Computed values

| compound | space group | case | theory | remark | result | expt. |
|---|---|---|---|---|---|---|
| platinum palladium silicide PtPdSi | Pnma | Au dopant on a Pd site, 1 out of 8 | AM05 | doubtful: it includes the strain energy of another functional's geometry | substitution energy E_sub 1.20 eV | - |
| HfNbAg | P4/nmm | (001) surface, 9.6 Å film | HSE | - | workfunction 3.94 eV | - |
| ordered GaP₀.₆₂₅As₀.₃₇₅ | P1 | - | r²SCAN50 | - | theoretical widest band gap in the vicinity of the Fermi level 4.028 eV; theoretical HOMO-LUMO gap 4.028 eV | - |
| yttrium antimonide Y₅Sb₃ | P6₃/mcm | - | HSE | - | mean density of states in a window of roughly ±0.4 eV centred on E_F 0.619 states/eV per atom | - |
| MnTeMoO₆ | - | 2D sheet | HSE | - | electron affinity (EA) 4.37 eV | - |
| Ni-Au-Cu compound NiAu₅Cu₆ | Cmmm | (010) facet, film thickness 17.5 Å | HISS | - | workfunction 4.75 eV | - |
| Na (elemental sodium) | Im-3m | (111) facet, film thickness 14.5 Å | EAM (force field) | - | γ_surf 0.18 J m-2 | Na (Im-3m): mean surface energy = 0.28 J/m² |
| Ti₅SeS₃ | Cm | - | r²SCAN | - | mean density of states in a window of roughly ±0.4 eV centred on E_F 0.721 states/eV per atom; alloy formation enthalpy from the I4/m parent compounds Ti₅Se₄ and Ti₅S₄ 1.910 meV/atom | - |
| Sc₃SnCN | P-3m1 | neutral Sc on the Sn site, calculated in a cell of 36 atoms | SCAN+rVV10 | doubtful: the average over energy may be far from the value at the Fermi level itself, and can even change the other way | mean density of states in a window of roughly ±0.4 eV centred on E_F 0.396 states/eV per atom | - |
| La5CuBi3 | P63/mcm | Pd substituting for Cu, 1 in 4 | BLYP | - | mean density of states in a window of roughly ±0.4 eV centred on E_F 1.077 states/eV per atom | - |
| Mg-Y-Al compound MgYAl | P6₃/mmc | (10-10) facet, film thickness 8.7 Å | r²SCAN+SOC | - | theoretical band gap E_g 0.00 eV | - |
| Y₈NSe₃S₃ | R-3m | neutral S vacancy defect, 30-atom supercell, referenced to the pure elements | HSE | doubtful: it includes the strain energy of another functional's geometry | E_form 4.69 eV | - |
| Cd₃ZnS₂Se₂ | Amm2 | (010) facet, film thickness 5.3 Å | r²SCAN | - | electron affinity (EA) 3.64 eV | - |
| RbKMg₆Cd₂P₆ | Fmm2 | - | mBEEF | - | formation energy from the elements -0.65 eV atom⁻¹ | - |
| Sn3SiGe4 | Pmm2 | - | GGA-PBEsol | - | unit-cell edge length a 4.192 Å; lattice parameter b 4.236 Å; unit-cell edge length c 12.02 Å | - |
| Cs2HfCl4Br2 | C2/m | (100) surface, 12.7 Å film | GGA-PBEsol | - | E_vac − E_VBM 6.10 eV | - |
| PuIn | P4/mmm | - | PET-OMat-S (machine-learned potential) | - | mean atomic volume 25.4 Å^3/atom | - |
| Hf-Au compound HfAu₅ | C2/m | - | BLYP | doubtful: it includes the strain energy of another functional's geometry | formation energy from the elements -0.23 eV atom⁻¹ | - |
| Cs-K-Au compound CsK₂Au₂ | Cmc2₁ | (100) facet, film thickness 7.7 Å | GGA-PBEsol | - | γ_surf 0.16 J m-2 | - |
| ordered Ge₀.₂₅Si₀.₇₅ | P3m1 | Al dopant on a Si site (site 3 of 6), 1 out of 24 | GGA-PBEsol | - | substitution energy E_sub 0.77 eV | - |
| scandium palladium germanide Sc₂Pd₂Ge₃ | Cmcm | (010) facet, film thickness 8.8 Å | MVS | - | workfunction 4.63 eV | - |
| Ta3Mo | P21/m | - | rev-vdW-DF2 | doubtful: it includes the strain energy of another functional's geometry | formation energy from the elements -0.10 eV atom⁻¹ | - |
| BaAsF | Cmcm | - | PET-MAD-S 1.6 (machine-learned potential) | - | formation energy from the elements -2.62 eV atom⁻¹ | - |
| TiMoCN | P6₃mc | - | HISS | - | maximum site-projected spin moment 0.558 μB | - |
| ordered Cu₂Si₀.₇₅Ge₀.₂₅ | I4mm | - | GGA-PBEsol | - | mean atomic volume 12.8 Å^3/atom | - |
| Ag₂CdSiSeTe₃ | Cm | - | r²SCAN+D3(BJ) | doubtful | harmonic mean of the directional hole effective masses 0.538 mₑ | - |
| In-Bi compound In₁₃Bi₃ | Amm2 | neutral Bi vacancy defect (next to 2 Bi and 10 In), 32-atom cell, Bi-rich growth conditions | GGA-PBEsol | doubtful | E_form 0.24 eV | - |
| zinc vanadium oxide ZnVO₃ | Pnma | (100) facet, film thickness 10.2 Å | HSE | - | E_vac − E_VBM 6.04 eV | - |
| cobalt hafnium silicide Co₂HfSi₂ | I4/mmm | Fe dopant on a Si site, 1 out of 10 | HSE | - | mean density of states in a window of roughly ±0.4 eV centred on E_F 0.303 states/eV per atom | - |
| strontium zinc chloride SrZnCl₄ | C2/c | In dopant on a Zn site, 1 out of 4 | PBEsol+SOC | - | total magnetic moment per cell 1 μB; maximum site-projected spin moment 0.365 μB; highest atom-resolved orbital moment m_L in absolute value 0.001 μB | - |
| scandium bismuth selenide Sc₂BiSe | R-3m | - | vdW-DF3-opt1 | doubtful: it includes the strain energy of another functional's geometry | formation energy from the elements -1.20 eV atom⁻¹ | - |
| Ir-Ni-Zn compound Ir₂Ni₈Zn | C2/m | (100) facet, film thickness 12.2 Å | HISS | - | mean density of states in a window of roughly ±0.2 eV centred on E_F 0.257 states/eV per atom; spin polarization P close to the Fermi level 2.64 %; maximum site-projected spin moment 1.034 μB | - |